Ni$_{5}$CuIn$_{9}$ (P31m); PET-OMat-S (machine-learned potential); ΔE$_{f}$: -0.14 eV per atom
Nb$_{2}$Ir$_{3}$Ru$_{3}$ (P-3m1); PBEsol; ΔE$_{f}$: -0.37 eV per atom
Fe2Ni9Si (P4/mmm); optB88-vdW (remark: doubtful: it includes the strain energy of another functional's geometry); ΔE$_{f}$: -0.16 eV per atom
Li$_{9}$Zn$_{2}$ (C2/m); MACE-MPA-0 (machine-learned potential); ΔE$_{f}$: -0.07 eV per atom
Ir$_{4}$Cd$_{3}$Si (I4/mmm); r²SCAN; ΔE$_{f}$: 0.05 eV per atom
Ti6In2N (P-3m1); TM (remark: doubtful: it includes the strain energy of another functional's geometry); ΔE$_{f}$: -0.63 eV per atom
Na$_{5}$CuAs$_{2}$ (R-3m); MACE-MPA-0 (machine-learned potential); ΔE$_{f}$: -0.37 eV per atom
CsCrSe$_{2}$ (R-3m); OFR2; ΔE$_{f}$: -0.93 eV per atom
SrIn$_{2}$CdCl$_{6}$ (R3); HSE06; ΔE$_{f}$: -1.47 eV per atom
MgZnSeTe (R3m); PET-MAD-S 1.6 (machine-learned potential); ΔE$_{f}$: -0.91 eV per atom
NbTiMoS6 (P3m1); HSE06+D3(BJ); ΔE$_{f}$: -1.24 eV per atom
Y$_{2}$Nb$_{3}$VGe$_{4}$ (C222); r²SCAN; ΔE$_{f}$: -0.67 eV per atom
Mo3Ru3Co2 (Pmm2); MACE-MPA-0 (machine-learned potential); ΔE$_{f}$: 0.14 eV per atom
FeRh$_{2}$Se$_{4}$ (P-1); r²SCAN; ΔE$_{f}$: -0.44 eV per atom
TaWV$_{2}$GeSi (Pm); r²SCAN; ΔE$_{f}$: -0.35 eV per atom
In$_{3}$B$_{5}$N$_{6}$As$_{2}$ (Pmm2); r²SCAN+D3(BJ) (remark: doubtful: it relaxed to a cell whose proportions differ from the given one's by over 8%); ΔE$_{f}$: 0.25 eV per atom